Simulation summary

YV₂Ga₂ in I4/mmm, at a pressure of 10 GPa
functional: DFT (PBEsol)
lowest optical phonon at the zone centre (negative if imaginary): 158.5 cm⁻¹

Al₆P₅As in P4̄m2, uniaxially strained by -1.6% along [001]
functional: r2SCAN meta-GGA
lowest optical phonon at the zone centre (negative if imaginary): 84.31 cm⁻¹
mean lattice thermal conductivity at 300 K: 55.90 W/(m K)
lattice thermal conductivity across the c axis at 300 K: 65.62 W/(m K)
lattice thermal conductivity along the c axis at 300 K: 36.43 W/(m K)
mean lattice thermal conductivity at 300 K with a single isotope of each element: 55.90 W/(m K)

SrSnS₂ in Cm
functional: r2SCAN meta-GGA
mean electron mass: 0.19 electron masses

ScAlF₆ in R3̄
functional: r2SCAN meta-GGA
volume: 12.9 Å³ per atom

CuGaGe in F-43m
functional: rSCAN
energy of formation: 0.03 eV per atom

Rb₂LaBiTeS₃ in Pm
functional: r2SCAN meta-GGA
energy of formation: -1.47 eV per atom

IrPt2Pd in P4/mmm, on the lattice of CoPt2Pd
functional: DFT (PBEsol)
mean Fermi velocity: 3.174 10⁵ m/s

LiSnBr₃ in P2₁/m
functional: SevenNet-0 (machine-learned potential)
energy of formation: -1.19 eV per atom

Mg2VO3 in Immm
functional: PBEsol+DMFT
largest lasting moment of a d shell in the paramagnet: 2.906 μB
largest instantaneous moment of a d shell: 2.982 μB

La2Se3 in Pnma
functional: HSE06 hybrid DFT
computed band gap: 1.32 eV
experimental value: La2Se3 (I-43d): band gap 2.3 eV

ZrNb₃C₄ in Pmmm
functional: AM05
volume: 11.3 Å³ per atom

Ti2WB6 in R-3m
functional: HISS
remark: without LO-TO splitting
top optical phonon: 918 cm⁻¹